Simulation summary

Crystal  Space group  Method  ΔE<sub>mix</sub> vs. P4/nmm KAgSe and P4/nmm RbAgSe [meV atom⁻¹]
KRbAg2Se2  P4mm  r2SCAN+rVV10  4.751